uncovered Mo(110) vs. NH2/NH-terminated amorphous Si3N4 (4.3 and 4.3 per nm² respectively), initial uptake of MoO2Cl2 after the inhibitor 1,2,4-triazole (100 Pa; a layer with a one-molecule gap in each cell wherever it stays), 10 Pa precursor partial pressure by transition-state theory on optB88-vdW//r2SCAN+rVV10 (no better than guessing on published processes) (remark: r2SCAN+rVV10 missed its lab check on sticking probabilities; first steps on ideal surfaces, not a film's selectivity; one patch of a glass that a learned potential made; the slab has a lower form; this approach missed its lab check on selectivity; uptake on Mo(110) may be too high) -> log10 of the uptake rate on Mo(110) over that on Si3N4 (400 °C) 6.7, log10 of the uptake rate on Mo(110) over that on Si3N4 (550 °C) 6.4